According to rev-vdW-DF2 with HSE06 band edges, Pt on B's site in BN in F-43m (with the pure elements as reservoirs) (remark: not converged with the cell's size; not checked against measurements) has a defect formation energy with EF halfway between the VBM and CBM of 13.30 eV and an equilibrium charge state for a mid-gap Fermi level of 0.00 e.